Fe4Pd5 (I4/mmm), (100) surface, 8.0 Å film / GAM / electron work function: 4.31 eV
tetragonal BaZnAl3 (I-4m2, no. 119), (100) face, film thickness 13.4 Å / DFT-PBEsol / electron work function: 3.56 eV
monoclinic iridium pernitride (IrN2) (P21/c, no. 14), (001) face, film thickness 9.3 Å / TASK / electron work function: 4.79 eV
VFeGa (I4mm), (110) surface, 14.1 Å film / DFT-r2SCAN / electron work function: 4.73 eV
Zn2In3, film with its surfaces parallel to the (100) planes, roughly 11 Å in thickness, outermost In sites occupied by Mg / EV93 (remark: doubtful: the run may have ended in a false, metastable or unconverged electronic or spin state) / electron work function: 3.55 eV
monoclinic Ti5MoC6 (C2/m, no. 12), (010) face, film thickness 9.1 Å / DFT-r2SCAN / electron work function: 3.52 eV
TaNb5Ru6 (Immm), (001) surface, 12.6 Å film / DFT-PBEsol / electron work function: 4.56 eV
Au2Ag6Sb (Immm), (010) surface, 13.0 Å film / WC / electron work function: 4.05 eV
MnNi2, film with its surfaces parallel to the (001) planes, t_film ≈ 11 Å, surface ∥ parent {100}_cubic, outermost Mn → Fe / BEEF-vdW / electron work function: 4.93 eV
cubic titanium hydride, (111) face, film thickness 7.6 Å / DFT (LDA) / electron work function: 4.49 eV
Sc4AuGa3 (P4/mmm), (110) surface, 7.1 Å film / DFT-HSE06 / electron work function: 3.98 eV
monoclinic Pd5Au (C2/m, no. 12), (100) face, film thickness 4.5 Å / DFT-r2SCAN / electron work function: 5.33 eV
monoclinic Y6SiTe3S2 (C2/m, no. 12), (100) face, film thickness 10.0 Å / DFT-HSE06 / electron work function: 2.87 eV
hexagonal MnNi3 (P63/mmc, no. 194), (0001) face, film thickness 6.1 Å / DFT-r2SCAN / electron work function: 4.60 eV
tetragonal FeRh4 (I4/mmm, no. 139), (101) face, film thickness 7.9 Å / BEEF-vdW (remark: not the ground state) / electron work function: 4.69 eV
tetragonal Sr4Au2N (I4/mmm, no. 139), (100) face, film thickness 5.1 Å / DFT-PBEsol / electron work function: 2.59 eV
monoclinic Y2Cr2CSi2 (C2/m, no. 12), (100) face, film thickness 8.5 Å / DFT-PBEsol / electron work function: 3.71 eV
tetragonal cobalt(II) telluride (CoTe) (P4/nmm, no. 129), nanosheet, 3-layer / r2SCAN+rVV10 / electron work function: 4.24 eV
monoclinic AgZn4 (C2/m, no. 12), (001) face, film thickness 11.0 Å / HSE12s (remark: doubtful) / electron work function: 4.02 eV
cubic IrCo2Ga (F-43m, no. 216), (110) face, film thickness 4.1 Å / DFT-HSE06 (remark: doubtful) / electron work function: 4.50 eV
tetragonal Rh4Ni (I4/m, no. 87), (100) face, film thickness 8.8 Å / DFT-HSE06 / electron work function: 4.72 eV
Ba6CaMg, (100) film, about 10 Å thick ({110} on the underlying tetragonal axes), with Eu for the outermost Ca / DFT-PBEsol / electron work function: 2.47 eV
CoCu2 (P2/m), (110) surface, 8.5 Å film / DFT-PBEsol / electron work function: 4.68 eV
Hf2ZrTiTe8, neutral Te vacancy (next to 2 Hf and 1 Ti) in a sheet, 36-atom cell / DFT-PBEsol / electron work function: 4.71 eV